Formula & Symmetry & Case & Theory & Result \\
\hline
Cd3Mg3S2Se4 & P3m1 & -3% uniaxial strain along [11-20] & PET-OMAD-S (machine-learned potential) & volume 25.7 Å³ per atom \\
Hf$_{3}$B$_{2}$N & No. 164 & -2.4% uniaxial strain along [0001] & PBEsol & volume 12.7 Å³ per atom \\
Pb$_{5}$GeO$_{8}$ & No. 2 & -1% biaxial strain in the (001) plane & rev-vdW-DF2 & energy relative to the unstrained cell 1.532 meV/atom; mean in-plane stress, positive in tension -1.351 GPa \\
WMoCo$_{3}$Al$_{3}$ & No. 25 & - & PBEsol+DMFT & largest lasting moment of a d shell in the paramagnet 0.983 μB; largest instantaneous moment of a d shell 1.780 μB; mass enhancement of the quasiparticles 2.045 \\